DFT results

wurtzite-structured ZnO(0001) thin film with nitrogen-terminated WN(0001) top and bottom electrodes shorted together, 8 cation monolayers, NiAs-structured WN epitaxially strained to the film, atomically sharp interfaces, single domain, layers counted from the interface P points away from by r2SCAN+rVV10 (remark: not checked against measurements; an electrode reconstructed) => out-of-plane polar offset Δz(cation–anion) at cation plane 7 0.63 angstrom, out-of-plane polar offset Δz(cation–anion) at cation plane 8 0.67 angstrom
a shorted capacitor of tetragonal (P4mm) PbTiO3 (001) between Ir(001) electrodes, 16 cation planes thick, ending in TiO2 below and PbO above, fcc Ir strained to fit the film, abrupt single-domain model, polarized away from the top interface, planes counted from the interface that the polarization points away from by r2SCAN+rVV10 (remark: not checked against measurements) => out-of-plane polar offset Δz(cation–anion) at cation plane 7 0.33 angstrom, out-of-plane polar offset Δz(cation–anion) at cation plane 8 0.26 angstrom, out-of-plane polar offset Δz(cation–anion) at cation plane 9 0.33 angstrom, out-of-plane polar offset Δz(cation–anion) at cation plane 10 0.26 angstrom, out-of-plane polar offset Δz(cation–anion) at cation plane 11 0.32 angstrom, out-of-plane polar offset Δz(cation–anion) at cation plane 12 0.25 angstrom
a shorted capacitor of wurtzite GaN (0001) between LaO-ended LaNiO3(001) electrodes, 8 cation planes thick, cubic perovskite LaNiO3 strained to fit the film, single domain, planes counted from the interface that the polarization points away from by r2SCAN+rVV10 (remark: not checked against measurements; an electrode reconstructed; an interface reacted) => out-of-plane polar offset Δz(cation–anion) at cation plane 7 0.63 angstrom, out-of-plane polar offset Δz(cation–anion) at cation plane 8 0.61 angstrom